Calculated properties

We ran r2SCAN on HgBeO₂ (I4̄2d, #122) and found that its m_n* parallel to the (001) plane is 0.29 m0 and its electron mass parallel to the c-axis is 0.32 m0.
We ran r2SCAN on Pb₄MgTi₂WO₁₂ (I4/mmm, #139) and found that its m_n* parallel to the (001) plane is 0.53 m0.
When Mg₂Cd₂O₃(OH)₂ (P3̄m1, #164) is calculated with r2SCAN+rVV10, the m_n* parallel to the (001) plane is 0.30 m0 and the electron mass parallel to the c-axis is 0.75 m0.
When KSb(CO₃)₂ (C2/c, #15) is calculated with r2SCAN, the electron mass 4° off the c-axis is 2.8 m0, the m_e* along b is 10 m0 and the electron effective mass at 4° from the normal to the bc plane is 12 m0.
When Ca2P2Se6 (P21/c) is calculated with r2SCAN, the electron effective mass at 15° from the normal to the bc plane is 0.76 m0, the electron mass 15° off the c-axis is 2.4 m0 and the m_e* along b is 4.9 m0.
When NaMoO3F (P21/m) is calculated with r2SCAN, the m_e* along b is 1.1 m0 and the effective electron mass at 6° to the [101] direction is 48 m0.
When TbZnB₅O₁₀ (P2₁/c, #14) is calculated with r2SCAN, the electron mass 9° off the c-axis is 0.62 m0, the m_e* along b is 0.72 m0 and the electron effective mass at 9° from the normal to the bc plane is 0.82 m0.
When Zn₅TeSe₄ (I4̄m2, #119) is calculated with r2SCAN, the m_n* parallel to the (001) plane is 0.13 m0 and the electron mass parallel to the c-axis is 0.13 m0.
We ran r2SCAN+rVV10 on C8H4BrNO3 (Pna21) and found that its electron mass parallel to the c-axis is 0.97 m0 and its m_e* along b is 22 m0.
When BaMg₂F₆ (P4/mmm, #123) is calculated with r2SCAN, the m_n* parallel to the (001) plane is 0.61 m0 and the electron mass parallel to the c-axis is 0.58 m0.
When Tl₃CePu₂S₆ (C2/m, #12) is calculated with r2SCAN+rVV10, the m_e* along b is 4.1 m0, the electron effective mass m_e* at 2° from a is 5.1 m0 and the effective mass of electrons at an angle of 2° to the normal of the ab plane is 23 m0.
When Mg2MnTaO6 (P1) is calculated with r2SCAN+U, the effective electron mass at 15° to the [101] direction is 0.81 m0, the effective electron mass at 19° to the [101̄] direction is 1.1 m0 and the m_e* at 4° from the (010) plane normal is 14 m0.